DFT results

compound  space group  system  theory  density of states within about 0.2 eV of the Fermi level [states/eV per atom]  spin polarisation near the Fermi level [%]  largest spin moment on one atom [μB]  energy relative to the unstrained cell [meV/atom]  mean in-plane stress, positive in tension [GPa]
MnFeB2  Amm2  +4.5% biaxial strain in the (001) plane, other dimensions held  HSE06  0.274  -9.93  3.317  45.97  16.71